First-principles data

4H-carborundum [P6_3mc], substitutional yttrium impurity at the carbon site, Wyckoff site 2a, coordination number 4 with Si ligands, mean distance 1.89 Å, optimal growth conditions for this dopant, elemental-referenced chemical potentials -1.62 eV (Y) and -0.4 eV (C) / r²SCAN with HSE06 band edges (remark: not converged with the cell's size; not checked against measurements) / formation energy with Fermi level at valence band top (charge +2) 7.38 eV / formation energy with Fermi level at valence band top (charge +1) 9.47 eV / formation energy with Fermi level at valence band top (charge 0) 12.09 eV / formation energy with Fermi level at valence band top (charge -1) 14.69 eV / formation energy with Fermi level in mid gap 10.51 eV
interstitial H in a-InGaZnO4 at a reduced density of 5.53 g/cm³, model 6 (168 atoms/cell) / r²SCAN + transition-state theory (remark: a learned potential made the glass; not checked against measurements) / ratio of the proton's diffusivity to the deuteron's (at 100 °C) 6.1 / ratio of the proton's diffusivity to the deuteron's (at 200 °C) 3.3 / ratio of the proton's diffusivity to the deuteron's (at 300 °C) 2.4 / ratio of the proton's diffusivity to the deuteron's (at 400 °C) 2.0
gaseous IrBr, name: iridium monobromide / binary-encounter-Bethe (BEB) theory on Hartree-Fock orbitals with an ωB97M-V threshold (remark: not checked against measurements; Hartree-Fock's electronic state may differ from DFT's) / total electron-impact ionization cross section at 70 eV 10.4 Å² / total electron-impact ionization cross section at 100 eV 9.88 Å² / total electron-impact ionization cross section at 200 eV 7.70 Å² / total electron-impact ionization cross section at 500 eV 4.48 Å² / total electron-impact ionization cross section at 1000 eV 2.70 Å²
polar orthorhombic HfO2 whose cation sites are 12.5% Al and 6.25% Ce, with 3.12% of the O sites vacant to compensate, zero stress, single Hf26Al4Ce2O62 SQS, homogeneous polarization switching via Pbcm, O ions crossing the cation planes / GGA-PBEsol (remark: not checked against measurements) / switching barrier 174.5 meV per formula unit / energy of the reversed state relative to the start, with the dopants left in place 6.9 meV per formula unit / spontaneous polarization (half the charge switched along c) 81.1 μC/cm²
electron-attachment-induced cleavage of vapor-phase SiCl2(PH3) into neutral SiCl(PH3) and the atomic chlorine anion / CCSD(T)//ωB97X-D3(BJ) (remark: not checked against measurements) / thermochemical threshold energy at 0 K 0.59 eV
the gas-phase dissociation Pd(CO)2⁻ → Pd(CO)⁻ + CO / ωB97M-V//ωB97X-D3(BJ) (remark: not checked against measurements) / dissociation energy at 0 K 1.35 eV
EtSH adsorbed on Si(100)-(2×1), with one Cl on each dimer atom, coverage 0.85 per nm², intact / r²SCAN+rVV10 / deformation energy of the surface 0.00 eV / deformation energy of the adsorbate 0.00 eV / interaction energy of the deformed adsorbate and surface -0.27 eV / nonlocal dispersion term of the adsorption energy -0.17 eV
amorphous In-Ga-Zn oxide (In:Ga:Zn = 4:2:3), Zn atom (bonded to 4 O; 3.20 Å from the defect) at an O vacancy (charge 0; the missing O was bonded to 1 In and 2 Ga; nearest metals Ga at 1.5 Å, In at 1.7 Å, Ga at 2.9 Å, In at 3.0 Å and Zn at 3.2 Å) / r²SCAN (remark: not checked against measurements; a learned potential made the glass; with the core hole its sign may differ) / initial-state Zn 1s binding-energy shift (relative to its element's mean in the defect-free film) -0.30 eV / initial-state Zn 1s binding-energy shift (relative to the same atom without the defect) 0.07 eV
Cu(111) (clean surface), HfCl4 adsorbed on a full inhibitor layer of 1,2,4-triazole (bound by triazole → C2H2N3* + ½ H2; 5.4 per nm²), supercell area of 1.48 nm² / r²SCAN+rVV10 / shortest distance from the molecule's Hf to an inhibitor's N 2.41 Å / height of the precursor's Hf above the undisturbed layer's top heavy atom 1.9 Å / net Bader charge of the adsorbed molecule -0.08 e
single layer of NbOI2-type NbOCl2, at +4% strain along the metal-oxygen chain axis with the other axis held, relaxed from a polar start / r²SCAN (remark: not checked against measurements) / lattice constant along the metal-oxygen chain axis 4.036 Å / lattice constant along the halogen-bridged axis 6.712 Å / thickness between its outer atomic planes 3.88 Å / metal dimerization (long minus short metal-metal distance across the halogen bridges) 0.831 Å / in-plane 2D polarization 245 pC/m / effective charge of a metal atom over its polar displacement 8.4 e
HfO2 on the Ga-terminated GaAs(001) surface, O atom (bonded to 4 Hf at 2.08 to 2.31 Å; 2.8 Å into the amorphous HfO2 from the interface) in a stack / PBEsol ΔSCF on HSE06 geometries (remark: atoms' shifts narrowly missed their lab check; one small model of the interface) / core-level O 1s binding-energy shift (relative to the mean line inside the amorphous HfO2) 0.18 eV / initial-state part of the O 1s shift (relative to the mean line inside the amorphous HfO2) 0.25 eV / final-state (screening) part of the O 1s shift (relative to the mean line inside the amorphous HfO2) -0.07 eV
TiN(111), with a full layer of O in the places of the next N, and H on one O in three, MoF6 adsorbed, 0.93 nm² cell / RPBE//r²SCAN+rVV10 (remark: not checked against measurements; includes a rearrangement of the surface) / molecular adsorption energy (negative if bound) -1.09 eV
hydroxylated (-111) face of monoclinic-phase HfO2 with singly coordinated OH at 2.3 nm⁻² and bridging OH at 2.3 nm⁻², gain peak (mostly the antisymmetric C-F stretch of CF bonded to C and two F; the higher in wavenumber of 2 such) in the infrared difference spectrum (after less before, reacting groups only, field normal to the surface, 20 cm-1 line width) of the step OH* + CF3COOH → O2CCF3* + H2O, simulation cell of 1.3 nm² / r²SCAN+rVV10 (remark: such values missed their lab check in r2SCAN+rVV10; the product may have lower forms) / harmonic wavenumber 1216 cm-1
gas-phase insertion reaction of SiH2 with MoO2F2 giving MoO2(SiH2F)F / ωB97X-D3(BJ) (remark: a species has a lower, rearranged form) / Mo-F distance (broken bond, in the product) 3.42 Å / Mo-F Mayer bond order (broken bond, in the product) 0.02 / Mo-Si distance (new bond in the product) 2.56 Å / Mo-Si Mayer bond order (new bond in the product) 0.92 / Si-F distance (new bond in the product) 1.61 Å / Si-F Mayer bond order (new bond in the product) 1.08
gas-phase bond cleavage in GaFBr⁻ yielding GaF + Br⁻ / ωB97M-V//ωB97X-D3(BJ) (remark: not checked against measurements) / dissociation energy at 0 K 1.05 eV
reaction SiFBr3(g) → SiBr3(g) + F(g) / CCSD(T)//ωB97X-D3(BJ) (remark: not checked against measurements) / bond dissociation energy at 0 K 6.45 eV
isolated system of one neutral silicon atom and one neutral arsenic atom, lowest state found, referenced to the free atoms / scalar-relativistic Hartree-Fock (remark: not checked against measurements) / interaction energy (1.8 Å apart) 0.723 eV / interaction energy (2 Å apart) -0.804 eV
gas-phase reaction ZnMe(NEtMe) → Zn(NEtMe) + Me / PBE0-D3(BJ) / Zn-C distance to the leaving ligand in the reactant 1.911 Å / total Wiberg-Mayer bond order to the leaving ligand 0.64 / relaxed force constant of the bond that breaks 242 N/m / Bader charge on the leaving ligand in the reactant -0.37 e / electronic dissociation energy to unrelaxed fragments 360 kJ/mol
Sc-doped layered hexagonal AlN (33.3% of cation sites, layers held flat), pinned to the wurtzite polymorph's (0001) surface mesh, biaxial in-plane strain of -1%, cation disorder from a single Al32Sc16N48 SQS / HSE06 on r²SCAN+rVV10 geometries (remark: not checked against measurements) / highest filled level relative to the wurtzite film's (aligned at the anions) 1.60 eV / lowest empty level relative to the wurtzite film's (aligned at the anions) -0.69 eV
bare AlN(10-10), band of the symmetric C-H stretch of CH3 bonded to N (2 modes per cell) at the reacting site after the step SiMe3(NMe2) → SiMe3* + NMe2*, simulation cell of 0.9 nm² / GGA-PBEsol (remark: not checked against measurements; the product may have lower forms) / infrared intensity (per cell, field normal to the surface) 16 km/mol
the reaction cyclo[CH(SiI)CHCHCHCH]* → (Cp)* + SiI* on Ni-terminated δ-Ni2Si(100) (axes b < a < c) / r²SCAN+rVV10//rev-vdW-DF2 (remark: not checked against measurements; a bond is so stretched that an adsorbate may be little more than its pieces) / reaction energy (each species adsorbed separately) 0.02 eV
OH-terminated amorphous SiO2 (4.1 OH/nm²), reaction O-H* + SiMe3(NMe2) → O-SiMe3* + HNMe2 (first ligand exchange), surface supercell of 1.45 nm² / RPBE//r²SCAN+rVV10 (remark: not checked against measurements; one patch of a glass that a learned potential made) / adsorption energy before reaction (negative if bound) -0.21 eV / reaction energy (from the separated reactants to the separated products) -0.79 eV / reaction energy (from the separated reactants to the separated products, at the best site found) -0.61 eV / reaction energy (from the separated reactants to the adsorbed products, before desorption) -0.54 eV / desorption energy of the gaseous product -0.25 eV
gas-phase dissociative electron attachment e⁻ + MoCpMe(CO) → MoMe(CO) + Cp⁻ / ωB97M-V//ωB97X-D3(BJ) (remark: not checked against measurements; a ground state's spin is unsure) / thermochemical threshold energy at 0 K 2.11 eV
the gas-phase dissociation PtOCl2 → PtCl2 + O / CCSD(T)//ωB97X-D3(BJ) (remark: not checked against measurements; a ground state's spin is unsure) / bond dissociation energy at 0 K 2.49 eV